With ωB97M-V//r2SCAN+rVV10, we obtain for the etch step (*N)2SiF2 + HF(g) + NH3(g) → (*N)SiF3 + *NH + NH3(g) (HF breaking the Si-N back bond, with NH3 as the proton's relay; once the site has reacted with 1 HF; the site also has a dative bond to *NH2) on NH<sub>2</sub>/NH-terminated β-Si<sub>3</sub>N<sub>4</sub>(0001) (6.0 and 6.0 nm⁻², respectively) (periodic surface cell, 1.50 nm² in area) (remark: not checked against measurements; a better way to the gas may need less) a desorption energy of the volatile product of 0.37 eV.

With HSE06-D3(BJ)//r2SCAN+rVV10 with a ωB97M-V cluster correction, we obtain for the reaction O-H* + ZrCp(NMe2)3 → O-Zr(NMe2)3* + CpH (first ligand exchange) on (101)-oriented alpha-cristobalite SiO<sub>2</sub> with a silanol number of 4.9 OH/nm2 (all single silanols) (simulation box cross-sectional area: 1.63 nm2) (remark: not checked against measurements; includes a rearrangement after desorption; other bonds change too) an E<sub>des</sub> of the gas-phase product of -0.69 eV.

With HSE06-D3(BJ)//r2SCAN+rVV10, we obtain for the reaction O-H* + Sn(tBu)(NMe2)3 → O-Sn(tBu)(NMe2)2* + HNMe2 (first ligand exchange) on hydroxylated α-Al<sub>2</sub>O<sub>3</sub>(0001) surface bearing 15.3 bridging OH per nm² (simulation box cross-sectional area: 1.37 nm2) (remark: not checked against measurements; includes a rearrangement after desorption; other bonds change too) an E<sub>des</sub> of the gas-phase product of -1.05 eV.

With rev-vdW-DF2//r2SCAN+rVV10, we obtain for the reaction Si-H* + Sn(iPr)(NMe2)3 → Si-Sn(iPr)(NMe2)2* + HNMe2 (ligand exchange on a hydrogen-ended surface) on Si(100)-(2×1), with one H on each dimer atom (1.18 nm² cell) (remark: not checked against measurements; includes a rearrangement after desorption) an E<sub>des</sub> of the gas-phase product of -0.27 eV.